DFT results

MACE-MPA-0+D3(BJ) (machine-learned potential) gives neutral Ga_Sb (next to 4 In) in GaIn3PSb3 in P1, no. 1 (32-site supercell, all Δμ = 0 relative to the elemental phases) a formation energy of 0.70 eV.

PBEsol gives neutral Ga_Sb (site 3 of 6) in Ga5In3P2Sb6 in Pmm2, no. 25 (32-site supercell, all Δμ = 0 relative to the elemental phases) a formation energy of 0.88 eV.

PBEsol gives neutral O_i in elemental silicon in C2/m, no. 12 (54-site supercell, all Δμ = 0 relative to the elemental phases) a formation energy of -3.21 eV.

SevenNet-l3i5 (machine-learned potential) gives neutral Cu_S in CaCu3S3 in R-3, no. 148 (28-site supercell, all Δμ = 0 relative to the elemental phases) a formation energy of 2.29 eV.